DFT results

1. rhombohedral Cu6Se (space group R-3m): LDA (remark: doubtful: it includes the strain energy of another functional's geometry) formation energy from the elements 0.16 eV/atom
2. trigonal Cu2MnAlO4 (space group P-3m1): MS-PBEl net spin moment 0.50 μB per atom
3. trigonal HfZrSi2C4 (space group P3m1): HSE06 calculated direct gap E_g,dir 1.509 eV, optical transition energy (median) 4.783 eV
4. tetragonal Ba5Bi2OSe (space group P4/mmm): M06-SX calculated band-gap energy 0.94 eV
5. PdO2F (space group C2221), on the lattice of NiO2F: optB86b-vdW DOS within ~0.2 eV of E_F 0.388 states/eV per atom
6. orthorhombic BaSrPb2Zn2N4 (space group Amm2): PBEsol cell volume per atom 19.2 Å³/atom
7. monoclinic HfZrTi4Mo2C6 (space group Pm): r2SCAN net spin moment 0.22 μB per atom
8. trigonal HfNbInC (space group P-3m1): MACE-MPA-0 (machine-learned potential) formation energy from the elements -0.61 eV/atom
9. monoclinic KSbCl4 (space group C2/m): r2SCAN+D3(BJ) compression modulus 17 GPa
10. Heusler Co2MnGa (space group Fm-3m): PET-OMat-S (machine-learned potential) cell volume per atom 11.5 Å³/atom
11. trigonal SrMg2Sb2O8 (space group P-3), on the lattice of SrMg2P2O8: DSH calculated band-gap energy 6.60 eV
12. tetragonal PbO2 (lead dioxide) (space group I41/amd): WC DOS within ~0.2 eV of E_F 0.546 states/eV per atom
13. monoclinic HfZrSTeSe2 (space group Pm): SCAN+rVV10 (remark: doubtful: it includes the strain energy of another functional's geometry) formation energy from the elements -1.43 eV/atom
14. Mo3PtB4 (space group Pmmm): SG4 formation energy from the elements -0.43 eV/atom
15. SrRuCuZn (space group R3m): PBEsol (remark: doubtful) Fermi velocity averaged over the Fermi surface 3.949 10⁵ m/s
16. tetragonal Ta8Ni3Pt (space group I4/m): PET-OMat-S (machine-learned potential) formation energy from the elements -0.28 eV/atom